monoclinic Pu2O5 (C2/c) / DFT-r2SCAN / electron effective mass m* 5.20 m₀
rhombohedral Cs6PoO6 (R-3) / DFT-r2SCAN / electron effective mass m* 0.64 m₀
monoclinic KSmGeSe4 (P21) / r2SCAN+rVV10 / electron effective mass m* 1.20 m₀
SrZnAsH (P3m1) / DFT-r2SCAN / electron effective mass m* 0.22 m₀
trigonal Rb3HgMn2Br9 (P-3m1) / r2SCAN+U+rVV10 / electron effective mass m* 0.25 m₀
monoclinic KInS2 (C2/c) / r2SCAN+rVV10 / electron effective mass m* 0.32 m₀
monoclinic C2H10Cr2N2O7 (C2/c) / r2SCAN+U+rVV10 / electron effective mass m* 13.00 m₀
trigonal CsBaScBr6 (P-31c) / r2SCAN+rVV10 / electron effective mass m* 33.00 m₀